Simulation summary

## Cu4SnSb10 in R3m
DFT-LDA results
theoretical energy gap: 0.0 eV

## GeAsSe in Pnna, -3% equibiaxial strain in (001)
HSE06+D3(BJ) results
theoretical E_g (direct): 2.652 eV

## Nb5Ta2 in R-3m
GGA-PBEsol results
bulk modulus B: 189 GPa

## VMo2 in I4/mmm
PBEsol+DMFT results
largest screened d-shell local moment in the paramagnetic phase: 0.107 μ_B
maximum instantaneous local moment of a d shell: 1.814 μ_B
quasiparticle mass renormalisation: 1.153

## Ruddlesden-Popper Ba2ZrO4 in I4/mmm, -3% biaxial strain in the (001) plane
rigid-ion Morse (force field) results
lowest optical-branch frequency at the BZ center (negative for an imaginary mode): 86.07 cm-1

## CsNa2I3 in P-3m1
GGA-PBEsol results
E_form: -1.5 eV/atom

## Al2Ge2O7 in C2/m
r²SCAN results
mean bond length between the Al site and its 6 nearest neighbours: 1.959 Å

## Mg3Y2Sc in P4/mmm
WC results
remark: without LO-TO splitting
highest optical phonon frequency at Γ: 250 cm-1

## AlPS3Se in P1, +0.8% equibiaxial strain in (001)
r²SCAN results
unit-cell parameter a: 5.685 Å
cell length b: 5.792 Å
cell parameter along the c axis: 5.908 Å
ρ_calc: 2.686 g/cm^3
mean nearest-neighbor separation: 2.120 Å
minimum distance from Al to its nearest neighbors: 2.276 Å

## Fe2Al3Ga in C2, -0.5% biaxial strain in the (001) plane
GGA-PBEsol results
remark: without LO-TO splitting
highest optical phonon frequency at Γ: 487 cm-1

## PbSc2RuO6 in R3
GGA-PBEsol results
remark: doubtful: two programs disagree under PBEsol
maximum site-projected spin moment: 1.156 μ_B

## MoInOCl4 in C2
rVV10 results
magnetic moment per atom: 0.1 μB per atom

## HgZn2SSe2 in Imm2
mBJ results
theoretical E_g (direct): 1.611 eV

## In8SnPb in C2/m, -2.4% equibiaxial strain in (010)
HSE results
remark: doubtful: the k-mesh, or the interpolation on it, may be too coarse
elastic strain energy: 4.696 meV atom⁻¹

## GaSb, +1.6% equibiaxial strain in (111)
GGA-PBEsol results
volume per atom: 29 A^3/atom

## Ga4AlAsSb4 in R3m
PET-OMAD-S (machine-learned potential) results
elastic modulus C44: 24.32 GPa
Hill-averaged Poisson ratio: 0.272
hardness (Vickers, empirical estimate): 4.151 GPa
isotropic aggregate V_P: 4.089 km/s
transverse sound velocity v_t of the polycrystalline aggregate: 2.289 km/s
θ_D^el: 251.4 K

## Ti2RuNiAl2 in P-6m2
GGA-PBEsol results
remark: without LO-TO splitting
highest optical phonon frequency at Γ: 377 cm-1

## Fe2CoSi in I-4m2
r²SCAN results
volume per atom: 11 A^3/atom

## Al4P2AsSb in Pmm2, 2 GPa
GGA-PBEsol results
lowest optical-branch frequency at the BZ center (negative for an imaginary mode): 63.79 cm-1
average lattice thermal conductivity at 300 K: 27.02 W/m-K
average lattice thermal conductivity of the isotopically pure crystal at 300 K: 27.36 W/m-K

## TaVMoRu in P4mm, +1% biaxial strain in the (100) plane
PET-MAD-S 1.6 (machine-learned potential) results
remark: without LO-TO splitting
highest optical phonon frequency at Γ: 273 cm-1

## K2TiF4Cl2 in C2/m
HSE results
ρ_calc: 2.485 g/cm^3
mean nearest-neighbor separation: 2.184 Å
unit-cell parameter a: 12.19 Å
cell length b: 5.902 Å
cell parameter along the c axis: 5.077 Å
conventional unit-cell parameter β: 92.99 deg

## ZnRuAs in P-62m
GGA-PBEsol results
lowest optical-branch frequency at the BZ center (negative for an imaginary mode): 71.05 cm-1

## Mo8CrW in P-1
r2SCAN-L results
remark: doubtful: it includes the strain energy of another functional's geometry
energy of mixing ΔE_mix (reference states: Mo4Cr and Mo4W, both in space group I4/m): 7.157 meV atom⁻¹

## Mg2Pd2Al in Immm, uniaxially strained by +0.5% along [001]
TASK results
near-Fermi-level density of states (DOS, window half-width ≈ 0.2 eV): 0.335 states/eV per atom